Calculated properties

Task: estimate the DFT (PBEsol) result for the band of the bend of OH bonded to Si (mixed with the rock of CH3 bonded to C; rock of CH3 bonded to N; the highest in wavenumber of 3 such; 2 modes per cell) at the reacting site before the step (O)2Hf(NEtMe)2* + H2O → (O)2Hf(NEtMe)(OH)* + HNEtMe (earlier: Hf(NEtMe)4 binds at O-H and loses NEtMe as HNEtMe, then the grafted group loses NEtMe as HNEtMe to another O-H) on a-SiO2 terminated by OH at an areal density of 4.1 nm⁻² (simulation cell of 1.5 nm²) (remark: not checked against measurements; one small patch, and a learned potential made the glass).
Answer: infrared intensity (per cell, field normal to the surface) 120 km/mol